Within DFT-PBEsol, tetragonal PbCoS2 (lead cobalt sulfide) (P4/nmm, No. 129) (alternating spin-up and spin-down (110) planes) (remark: doubtful) is found to have a largest spin moment on one atom of 0.000 μB. Within WC, trigonal Ba2NiPtO6 (barium nickel platinum oxide) (P3m1, No. 156) is found to have a mean electron mass of 2.15 electron masses. Within DFT-PBEsol, tetragonal KNaTl2Cl8 (potassium sodium thallium chloride) (I-4, No. 82) (uniaxial strain ε = -3% along [100]) is found to have an energy relative to the unstrained cell of 1.385 meV/atom and a uniaxial stress, positive in tension of -0.490 GPa. Ta4V5 (I4/mmm) (on the lattice of Ta4Nb5) was studied in LDA (VWN), where its density of states within about 0.2 eV of the Fermi level equals 1.914 states/eV per atom.